Calculated properties

compound	space group	system	theory	remark	result
tetragonal CaSn2S3(110) surface	I4/mmm, No. 139	11.4 Å film	PBEsol	-	electron affinity χ 2.97 eV
orthorhombic InAu3Sn	Pmmn, No. 59	-	PET-MAD-S 1.6 (machine-learned potential)	-	isotropic shear modulus μ (Hill approximation) 15.11 GPa; Hill-averaged Young's modulus 42.56 GPa; VRH Poisson's ratio 0.409; speed of sound (longitudinal, polycrystalline) 2.756 km s⁻¹; transverse sound velocity vt of the polycrystalline aggregate 1.084 km s⁻¹; Debye temperature from elastic constants 131.9 K
monoclinic RhTeBr	P2_1/m, No. 11	sheet, 1 layer	r2SCAN+D3(BJ)	-	ionization potential (IP) 6.17 eV
rhombohedral Rb4CdP2	R-3m, No. 166	-	r2SCAN+D3(BJ)	doubtful: it includes the strain energy of another functional's geometry	ΔEf -0.44 eV/atom
RuSeTe	P21/c	Bi substituting for Te, 1 in 8	BLYP	doubtful: it includes the strain energy of another functional's geometry	substitution energy E_sub 0.70 eV
triclinic AlPTe2Se2	P1, No. 1	-	PBEsol	-	bulk modulus K 21 GPa
orthorhombic TaNb3Ir5	Imm2, No. 44	-	LDA	doubtful: it includes the strain energy of another functional's geometry	ΔEf -0.51 eV/atom
Ag2TcI6	R-3	neutral Ag vacancy, 36-atom cell, from the pure elements	HSE06	doubtful: it includes the strain energy of another functional's geometry	E_form 0.63 eV
orthorhombic ordered CaAl3.5Ga0.5	C222, No. 21	-	LDA	doubtful: it includes the strain energy of another functional's geometry	energy relative to the composition-weighted average of CaAl4 and CaGa4 in their I4/mmm forms 7.665 meV/atom
rhombohedral CoCu(11-20) surface	R-3m, No. 166	5.0 Å film	HSE06	doubtful	spin polarization near the Fermi level 13.20 %
orthorhombic BiSbTe	Pnma, No. 62	Si_Sb, 1 in 8	PBEsol	-	substitution energy E_sub 0.97 eV
tetragonal LaNiAgSi2	P4/nmm, No. 129	-	HISS	-	computed energy gap 0.00 eV